| formula | space group | case | theory | average electron effective mass [m0] |
|---|---|---|---|---|
| InSc2YN4 | Pmmm | +1% biaxial strain in the (100) plane | DFT-PBEsol | 0.27 |
| ordered In0.25Ga0.375Al0.375N | Cm | - | DFT-PBEsol | 0.17 |
| SnTiPb2O6 | Pmm2 | - | TPSS | 0.58 |
| titanium dibromide | - | free-standing 2D crystal | DFT (LDA) | 0.84 |